* aluminum adatom on silver (111): r2SCAN+rVV10 d_min(adatom–Ag) at the lowest-energy adsorption site 2.58 Å, height above the topmost atom of the clean surface at the most stable adsorption site 1.91 Å, Bader charge in the ground-state adsorption site 0.78 e, absolute Hirshfeld spin moment of the adatom at its most stable site 0.00 μB, E(hcp) − E(fcc) 0.024 eV